In3GaSe3S [R3m, No. 160]
functional: HSE06+D3(BJ)
mean atomic volume: 26.3 Å^3/atom

aluminum vanadate [C2/m, No. 12]
functional: MACE-MPA-0 (machine-learned potential)
G_VRH: 64.54 GPa
modulus of elasticity (Hill average): 167.5 GPa
Poisson's ratio (Voigt–Reuss–Hill average): 0.297
speed of sound (longitudinal, polycrystalline): 7.985 km/s
polycrystalline transverse sound velocity: 4.288 km/s
elastic Debye temperature θ_D: 637.3 K

Hf3TiO8 [C2/m, No. 12]
functional: evGW@r2SCAN
computed bandgap energy: 5.32 eV

Ca3Hf2ZrN6 [C2/m, No. 12]
functional: r²SCAN
remark: doubtful
electron effective mass: 0.30 mₑ

Cu10SnGe [C2/m], at 1.5 GPa
functional: PET-OMat-S (machine-learned potential)
minimum optical phonon frequency ω_min at the Γ point (imaginary modes negative): 71.18 cm-1

ZnPtO3 [R3c, No. 161]
functional: r²SCAN
electron effective mass: 1.04 mₑ

Ti4NiCu [P4/mmm]
functional: r²SCAN
near-Fermi-level density of states (DOS, window half-width ≈ 0.2 eV): 0.633 states/eV per atom

MgCd2Sn2Se5 [R3m]
functional: rMS-RPBEl
near-Fermi-level density of states (DOS, window half-width ≈ 0.2 eV): 0.029 states/eV per atom

FeCo2Pt6Ni3 [C2/m]
functional: PBEsol
compression modulus: 249 GPa

TiGeO4 [I-4m2, No. 119], -3.6% equibiaxial strain in (110), other strain components zero
functional: PBEsol
static dielectric constant: 15.5

Sr4Sb2O [I4mm, No. 107], (001) plane strained biaxially by -1.2%
functional: r²SCAN
strain along the (001) plane normal: 1.016 %

Fe3PtNi2 [Cmmm, No. 65]
functional: PBEsol+DMFT
largest local d moment surviving at long times in the paramagnet: 2.299 Bohr magnetons
max. instantaneous d moment: 2.625 Bohr magnetons